Calculated properties

With r2SCAN, we obtain for CsGaSn2F8 (P-1) a Ga quadrupolar coupling constant C_Q (absolute value) of 13.6 MHz, a maximum gallium nuclear quadrupole resonance (NQR) frequency of 6.93 MHz, a principal EFG component V_zz at the Sn site of -24.6 ×10²¹ V/m² and a quadrupole asymmetry parameter for tin of 0.29.

With r2SCAN, we obtain for RuPd2In3 (P4/mmm) a Pd quadrupolar coupling constant C_Q (absolute value) of 20.0 MHz and a maximum palladium nuclear quadrupole resonance (NQR) frequency of 6.00 MHz.

With r²SCAN+rVV10, we obtain for C16H32Cl2Ga2N2O2 (P-1) a Ga quadrupolar coupling constant C_Q (absolute value) of 97.5 MHz, a maximum gallium nuclear quadrupole resonance (NQR) frequency of 50.4 MHz, a principal EFG component V_zz at the O site of -13.3 ×10²¹ V/m², a quadrupole asymmetry parameter for oxygen of 0.84, an O quadrupolar coupling constant C_Q (absolute value) of 8.21 MHz and a maximum oxygen nuclear quadrupole resonance (NQR) frequency of 2.23 MHz.

Calculations on TiCoIr2 (P4/mmm) with r2SCAN yield a Co quadrupolar coupling constant C_Q (absolute value) of 29.9 MHz and a maximum cobalt nuclear quadrupole resonance (NQR) frequency of 6.40 MHz.

With r2SCAN, we obtain for CrPd2Ag (P4/mmm) a Pd quadrupolar coupling constant C_Q (absolute value) of 85.2 MHz, a maximum palladium nuclear quadrupole resonance (NQR) frequency of 24.7 MHz, a principal EFG component V_zz at the Ag site of -4.22 ×10²¹ V/m² and a quadrupole asymmetry parameter for silver of 0.00.

With r2SCAN, we obtain for Sr2MgPd3Sn4 (P-4m2) a Mg quadrupolar coupling constant C_Q (absolute value) of 1.45 MHz and a maximum magnesium nuclear quadrupole resonance (NQR) frequency of 0.435 MHz.

With r2SCAN, we obtain for Cs2Al2O(PO4)2 (P-1) an Al quadrupolar coupling constant C_Q (absolute value) of 8.56 MHz, a maximum aluminum nuclear quadrupole resonance (NQR) frequency of 2.57 MHz, a principal EFG component V_zz at the P site of -4.38 ×10²¹ V/m² and a quadrupole asymmetry parameter for phosphorus of 0.12.

Calculations on Sc3MgAl2 (P4/mmm) with r2SCAN yield an Al quadrupolar coupling constant C_Q (absolute value) of 2.02 MHz and a maximum aluminum nuclear quadrupole resonance (NQR) frequency of 0.606 MHz.